Formula; Space group; Case; Theory; Result; measured
CdZnSe₂; P3m1; (0001) biaxial strain, ε = +1%; PET-MAD-S 1.6 (machine-learned potential); lowest optical phonon at the zone centre (negative if imaginary) 45.19 cm⁻¹; -
rutile GeO2; P42/mnm; -; HSE; calculated band gap 3.69 eV; band gap 4.68 eV (rutile)